DFT results

Compound & Space group & Case & Theory & Remark & Work function φ [eV] \\
\hline
Ta-Nb compound Ta$_2$Nb & I4/mmm & (100) face, 6.6 Å thick & hybrid DFT (HSE06) & - & 3.94 \\
Ag6Al & R-3 & (0001) surface, 4.7 Å film & HISS & - & 4.41 \\
rhodium manganese selenide RhMnSe$_4$ & P2/m & nanosheet, 1-layer-thick film & hybrid DFT (HSE06) & doubtful: this k-mesh is coarse for a metal & 5.77 \\
YRhPO & P4/nmm & (100) face, 11.7 Å thick & DFT (r2SCAN) & - & 4.10 \\
Pt-Zn-Ga compound Pt$_2$ZnGa$_2$ & P4/mbm & (100) face, 3.5 Å thick & HISS & doubtful & 4.47 \\
Sc4Zn & I4/mmm & (101) surface, 6.4 Å film & DFT (r2SCAN) & - & 2.91 \\
V5Cr4 & I4/mmm & (100) surface, 8.7 Å film & MGGAC & - & 4.10 \\
Hf$_3$TiS$_4$Se$_4$ & - & P$_{S}$ center (site 4 of 4) in a sheet, 1 out of 12 & DFT (PBEsol) & doubtful & 5.86 \\